Simulation summary

Compound  Symmetry  Theory  Spectral reflectance R(λ) at 450 nm [%]  Spectral reflectance R(λ) at 550 nm [%]  Spectral reflectance R(λ) at 633 nm [%]  Spectral reflectance R(λ) at 650 nm [%]
Mg2Zn11  Pm-3, No. 200  DFT (r2SCAN)  80  77  73  73
NbSiTi2  P4/mmm, No. 123  DFT (r2SCAN)  55  58  60  60
AlNiTiZn  F-43m, No. 216  DFT (r2SCAN)  49  42  45  46
cubic cobalt diselenide  Pa-3, No. 205  DFT (r2SCAN)  39  44  42  42
Ga3InPd4Sr2  P-4m2, No. 115  DFT (r2SCAN)  56  71  74  75
CoPd8  I4/mmm, No. 139  DFT (r2SCAN)  67  70  72  72
CoNi4Ga5  P4/mmm  DFT (r2SCAN)  42  41  41  42
Ti2MnIr2AgAl2  P-4m2  DFT (r2SCAN)  52  55  49  49
IrMg2Rh9  P4/mmm, No. 123  DFT (r2SCAN)  71  76  79  79
Cu3ZnSi  R-3m  DFT (r2SCAN)  63  67  74  75
Nb2Ni2Pd  P4/mbm, No. 127  DFT (r2SCAN)  60  55  50  51
La2Ga3Si  Pmm2  DFT (r2SCAN)  43  44  54  56
UB12 (uranium dodecaboride)  Fm-3m, No. 225  DFT (r2SCAN)  44  42  39  40
YCu4P3  P4/nmm  DFT (r2SCAN)  49  49  47  47
Ba2Au3Bi  Fmmm  DFT (r2SCAN)  39  39  46  49
O6Ra2ReZn  Fm-3m, No. 225  DFT (r2SCAN)  22  17  15  15
AgAl5  Pmmm, No. 47  DFT (r2SCAN)  84  82  83  83
As3Ca2Rh4Zn  P-4m2, No. 115  DFT (r2SCAN)  50  53  58  58
MgNi2Sc  Fm-3m, No. 225  DFT (r2SCAN)  47  39  51  54
As3AuPt4Sr2  P-4m2, No. 115  DFT (r2SCAN)  45  54  47  45
FrGaP  Immm, No. 71  r²SCAN+rVV10  26  23  22  21
Po  R-3m  r²SCAN+rVV10  98  98  98  98
NiRh5V2  I4/mmm, No. 139  DFT (r2SCAN)  74  75  74  73
La2Pt4In3Sn  P-4m2  DFT (r2SCAN)  39  53  58  59